Computed values

crystal & case & theory & remark & result \\
\hline
α-cristobalite SiO$_2$(101) surface with 4.9 single silanol groups per nm² & surface O atom (bonded to Si, and to Ga of the adsorbate; 0.4 Å below the adsorbate-free surface's top heavy atom) beside the adsorbed product of the step O-GaEt2* + NH3 → O-GaEt(NH2)* + C2H6 (earlier: GaEt3 binds at O-H and loses Et as C2H6), areal coverage of 0.61 per square nanometer & r2SCAN ΔSCF on r2SCAN+rVV10 geometries & its lab check passed, but had no case like this; the product may have lower forms & core-level O 1s binding energy (from the vacuum level of the adsorbate-free surface, calibrated to one measured line) 536.85 eV; core-level O 1s binding-energy shift (relative to the substrate's own line) -1.12 eV; initial-state part of the O 1s shift (relative to the substrate's own line) -0.62 eV; final-state (screening) part of the O 1s shift (relative to the substrate's own line) -0.50 eV \\
amorphous HfO$_2$ surface with OH at an areal density of 6.7 nm⁻² & O atom (bonded to C, and to Hf of the surface; accepting an H bond from O) of intact adsorbed HCHO, areal coverage of 0.84 per square nanometer & HSE06 ΔSCF on r2SCAN+rVV10 geometries & its lab check passed, but had no case like this; one small patch, and a learned potential made the glass; at best metastable, as a reacted form is lower; a bond of the surface opens & core-level O 1s binding energy (from the vacuum level of the adsorbate-free surface, calibrated to one measured line) 536.09 eV; core-level O 1s binding-energy shift (relative to the substrate's own line) 1.74 eV \\
(1-102) face of alpha-phase Al$_2$O$_3$, hydroxylated to 4.1 terminally bound and 4.1 bridge-bonded OH per nm² & surface O atom (bonded to 2 H and Al; accepting an H bond from O, donating an H bond to O; 0.1 Å above the adsorbate-free surface's top heavy atom) beside reacted HCl (split into Cl (on Al) and H (on O)), areal coverage of 0.82 per square nanometer & r2SCAN ΔSCF on r2SCAN+rVV10 geometries & its lab check passed, but had no case like this; other products may be lower & core-level O 1s binding energy (from the vacuum level of the adsorbate-free surface, calibrated to one measured line) 539.00 eV; core-level O 1s binding-energy shift (relative to the substrate's own line) 3.18 eV; initial-state part of the O 1s shift (relative to the substrate's own line) 1.96 eV; final-state (screening) part of the O 1s shift (relative to the substrate's own line) 1.22 eV \\
hydroxylated wurtzite ZnO(0001), with 5.6 bridging OH per nm² & O atom (in C4H10AlO; bonded to C and Al, and to Zn of the surface) of the adsorbed product of the step O-H* + AlMe2(OiPr) → O-AlMe(OiPr)* + CH4, coverage 0.92 per nm² & HSE06 ΔSCF on r2SCAN+rVV10 geometries & its lab check passed, but had no case like this; the slab has an unscreened polarization field; the slab's own field lowers the top's lines by roughly 0.2 eV against the substrate's; the product may have lower forms & core-level O 1s binding energy (from the vacuum level of the adsorbate-free surface, calibrated to one measured line) 534.69 eV; core-level O 1s binding-energy shift (relative to the substrate's own line) 1.58 eV \\